First-principles data

Q: What does r2SCAN give for tetragonal La₂PbSnO₆ in P4/mmm (remark: doubtful)?
A: The density of states within about 0.2 eV of the Fermi energy is 0.608 states/eV per atom.

Task: estimate the r2SCAN result for orthorhombic Pb₃CdSn₂S₆ in Cmmm (+0.75% biaxial strain in the (100) plane).
Answer: maximum distance from Pb to its first-shell neighbors 3.268 angstrom and (100) out-of-plane strain -0.218 %